| Formula | Space group | Method | Modulus of rigidity (G) [GPa] | Modulus of elasticity in tension [GPa] |
|---|---|---|---|---|
| Mg2NF | I41/amd | r2SCAN | 79 | 192 |
| YCo2Si | Cmcm | r2SCAN | 72 | 183 |